First-principles data

## Pb₃Zn₂Se₅ [R3m, No. 160]
HSE results
calculated smallest direct gap: 1.304 eV